TASK gives an O vacancy near the interface of monoclinic HfO₂(001) on amorphous SiO₂ (d = 3.5 Å from interface 2 into a-SiO₂, local coordination 2 × Si) (remark: one site in one model; shallow levels aren't counted; includes a wider rearrangement of the stack) a stable charge state with the Fermi level at the VBM of monoclinic HfO₂ of 2 e and a stable charge state for a Fermi level at the conduction band bottom of monoclinic HfO₂ of 0.00 e.